Computed values

crystal & case & functional & remark & Si 2p core-level shift (CLS) referenced to the same atom in the defect-free cell [eV] \\
\hline
SiO2 on Si(111) & Si atom (bonded to 1 H at 1.59 Å and 3 Si at 2.34 to 2.35 Å; bonded to the added H; 7.6 Å into the Si from the other interface) at interstitial H (charge +1; 9.0 Å into the Si from the interface) in a stack & HSE06 ΔSCF & atoms' shifts narrowly missed their lab check; one small model of the interface; the frozen core made Si's shifts 12% too large in test molecules & 1.14 \\